First-principles data

low-density a-InGaZnO₄ model with ρ = 5.24 g·cm⁻³, O atom (bonded to 1 In and 2 Zn; to 1 In and 3 Zn without the defect; 3.31 Å from the defect) at an O vacancy (charge +2; the missing O was bonded to 2 In and 2 Zn; nearest metals Zn at 2.3 Å, In at 2.5 Å, Zn at 3.1 Å, Ga at 3.3 Å and In at 3.3 Å); r2SCAN meta-GGA (remark: such values missed their lab check; a learned potential made the glass); quadrupole coupling C_Q of ¹⁷O 4.50 MHz; field-gradient asymmetry η 0.38